Simulation summary

crystal & case & functional & remark & result \\
\hline
fluorinated monoclinic HfO₂(001), 7.6 nm⁻² bridging F, then 0.9 nm⁻² O swapped for 2 F each & recoil ejection of HfF3 from the surface, E_kick = 23.94 eV away from the surface along its normal, on HfF₃ as a whole incl. bridging ligands, single run, 4 Hf-O and 3 F-Hf anchoring bonds, Hf 2.30 Å below the topmost atom, 1.06 nm² cell, 0 K, fragment tracked as kicked atoms with attached ligands, dissociated ones removed & r2SCAN molecular dynamics & may be off, as the trajectory didn't conserve energy well & rise of the departing fragment (at 109.7 fs) 3.51 Å; rise of the departing fragment (at 132.56 fs) 4.04 Å; rise of the departing fragment (at 155.92 fs) 4.53 Å; rise of the departing fragment (at 183.44 fs) 5.02 Å; rise of the departing fragment (at 214.03 fs) 5.52 Å; rise of the departing fragment (at 246.94 fs) 6.05 Å \\
initially bare amorphous InGaZnO4, then modified (added HCl: 7.7 per nm²) & recoil ejection of ZnCl from the surface, kick along the outward normal to the group ZnCl as a whole with ligands that it shared with its neighbours, which has 1 Zn-O, 2 Zn-Cl and 1 Cl-Zn bonds to the surface and whose Zn lies 0.91 Å below the highest atom, 1.16 nm² cell at 0 K, one trajectory after a recoil of 5.208 eV, the departing fragment being the kicked atoms with any ligands that hung on them, less any that have broken away & r2SCAN molecular dynamics & may be off, as the trajectory didn't conserve energy well; a learned potential made the glass & rise of the departing fragment (at 17.8 fs) 0.54 Å; rise of the departing fragment (at 35.8 fs) 1.01 Å; rise of the departing fragment (at 59.8 fs) 1.53 Å; rise of the departing fragment (at 89.8 fs) 2.01 Å; rise of the departing fragment (at 130.3 fs) 2.52 Å; rise of the departing fragment (at 173.8 fs) 3.01 Å \\